{"compound": "Ta₄Co₃", "space_group": "No. 191", "system": "neutral boron in an interstitial position, periodic cell with 28 atoms", "method": "OFR2", "density of states within about 0.4 eV of the Fermi energy [states/eV per atom]": 0.906}
{"compound": "Ba₂Pt₄Ga₃Sb", "space_group": "No. 21", "system": "neutral antimony-on-platinum antisite (site 1 of 3), periodic cell with 30 atoms", "method": "GGA-PBEsol", "density of states within about 0.4 eV of the Fermi energy [states/eV per atom]": 0.413}
{"compound": "Mg₃Ir₂RhIn₃", "space_group": "No. 189", "system": "neutral vacancy on the indium sublattice, periodic cell with 27 atoms", "method": "GGA-PBEsol", "density of states within about 0.4 eV of the Fermi energy [states/eV per atom]": 0.447}
{"compound": "La₆Ge₃I₅", "space_group": "No. 2", "system": "neutral vacancy on the lanthanum sublattice (next to 4 Ge and 2 I), periodic cell with 28 atoms", "method": "HISS", "density of states within about 0.4 eV of the Fermi energy [states/eV per atom]": 0.223}
{"compound": "Ta2NbW5Ge2Si14", "space_group": "P4mm", "system": "far pair", "method": "HSE", "density of states within about 0.4 eV of the Fermi energy [states/eV per atom]": 0.191}
{"compound": "Ag₄Zn₄In₃Ga", "space_group": "No. 156", "method": "GGA-PBEsol", "density of states within about 0.4 eV of the Fermi energy [states/eV per atom]": 0.335, "maximum phonon frequency at Γ (simulation cell) [cm-1]": 178.0, "enthalpy of mixing ΔH_mix from the P3m1 end members AgZnGa and AgZnIn [meV atom⁻¹]": 4.767}
{"compound": "Ir12Ni3Ru", "space_group": "Immm", "method": "r²SCAN", "density of states within about 0.4 eV of the Fermi energy [states/eV per atom]": 1.114, "enthalpy of mixing ΔH_mix from the I4/mmm end members Ir₃Ni and Ir₃Ru [meV atom⁻¹]": 5.970}
{"compound": "Sc₂NiAl₈", "space_group": "No. 123", "method": "GGA-PBEsol", "density of states within about 0.4 eV of the Fermi energy [states/eV per atom]": 0.330}
{"compound": "Ti₂V₂GeSi", "space_group": "No. 99", "system": "tantalum substitutional on vanadium, 1/8 substitution", "method": "HSE", "density of states within about 0.4 eV of the Fermi energy [states/eV per atom]": 0.412}
{"compound": "TiCrAl₆", "space_group": "No. 123", "system": "neutral vacancy on the titanium sublattice, periodic cell with 32 atoms", "method": "HSE", "density of states within about 0.4 eV of the Fermi energy [states/eV per atom]": 0.316, "electron spin polarization in an energy window around EF [%]": -24.23, "total magnetization of the cell [Bohr magnetons]": 11.39, "maximum atom-resolved spin moment [Bohr magnetons]": 3.331}
{"compound": "Zr₂Mo₂C₃", "space_group": "No. 160", "system": "neutral vacancy on the molybdenum sublattice (3-fold site), periodic cell with 28 atoms", "method": "OFR2", "density of states within about 0.4 eV of the Fermi energy [states/eV per atom]": 0.504}
{"compound": "Mg₂YAg", "space_group": "No. 216", "system": "neutral yttrium-on-magnesium antisite (next to 4 Mg and 4 Y), periodic cell with 32 atoms", "method": "HSE", "density of states within about 0.4 eV of the Fermi energy [states/eV per atom]": 0.426}
{"compound": "Co₃PdNi₃", "space_group": "No. 146", "system": "neutral palladium-on-cobalt antisite, periodic cell with 28 atoms", "method": "GGA-PBEsol", "density of states within about 0.4 eV of the Fermi energy [states/eV per atom]": 1.141, "electron spin polarization in an energy window around EF [%]": -62.97, "total magnetization of the cell [Bohr magnetons]": 28.03, "maximum atom-resolved spin moment [Bohr magnetons]": 1.776}
{"compound": "Mo₃Al₈", "space_group": "No. 12", "system": "gold substitutional on molybdenum (11-fold site), doped with 11.1% gold", "method": "vdW-DF-cx", "density of states within about 0.4 eV of the Fermi energy [states/eV per atom]": 0.298}
{"compound": "Sr₂Au₅Al₅", "space_group": "No. 47", "system": "mercury substitutional on aluminum (next to 3 Al and 5 Au), 1/10 substitution", "method": "r²SCAN", "density of states within about 0.4 eV of the Fermi energy [states/eV per atom]": 0.363}
{"compound": "HfZr₂Se₃Te₃", "space_group": "No. 156", "system": "neutral vacancy on the tellurium sublattice (site 2 of 3), periodic cell with 36 atoms", "method": "rVV10", "density of states within about 0.4 eV of the Fermi energy [states/eV per atom]": 0.374}
{"compound": "6R-TaS2", "space_group": "R3m", "system": "Hf substituting for Ta (site 1 of 2), 1 in 8", "method": "BEEF-vdW", "remark": "doubtful: the cells may differ in a second way, such as a distortion that only some of them made, so their differences needn't come from the stated change", "density of states within about 0.4 eV of the Fermi energy [states/eV per atom]": 0.462}
{"compound": "1T-HfTe₂", "space_group": "No. 164", "system": "zinc substitutional on hafnium, 1/9 substitution", "method": "r²SCAN", "density of states within about 0.4 eV of the Fermi energy [states/eV per atom]": 0.285}
{"compound": "bcc W", "system": "lead on a lattice site, 1/54 substitution", "method": "r²SCAN", "remark": "doubtful", "density of states within about 0.4 eV of the Fermi energy [states/eV per atom]": 0.464}
{"compound": "Ti₃Se₄", "space_group": "No. 176", "system": "iodine substitutional on selenium (4-fold site), 1/16 substitution", "method": "DFT-LDA", "density of states within about 0.4 eV of the Fermi energy [states/eV per atom]": 0.647}
{"compound": "ordered HfSe₁.₇₅Te₀.₂₅", "space_group": "No. 156", "system": "antimony substitutional on selenium (site 6 of 7), 1/21 substitution", "method": "HSE06+D3(BJ)", "density of states within about 0.4 eV of the Fermi energy [states/eV per atom]": 0.148}
{"compound": "Sc4As3Se", "space_group": "Cmmm", "system": "I substituting for Se, 1 in 4", "method": "HISS", "density of states within about 0.4 eV of the Fermi energy [states/eV per atom]": 0.239}
{"compound": "YSc₂N₃", "space_group": "No. 164", "system": "neutral scandium-on-yttrium antisite, periodic cell with 24 atoms", "method": "GGA-PBEsol", "density of states within about 0.4 eV of the Fermi energy [states/eV per atom]": 0.042}
{"compound": "Heusler TiCo₂Al", "system": "platinum substitutional on titanium, 1/8 substitution", "method": "GGA-PBEsol", "density of states within about 0.4 eV of the Fermi energy [states/eV per atom]": 0.656, "electron spin polarization in an energy window around EF [%]": 18.38, "maximum atom-resolved spin moment [Bohr magnetons]": 0.637}